Calculated properties

When Rb2GeF4Br2 (I4/mmm) is calculated with r2SCAN, the static dielectric constant is 5.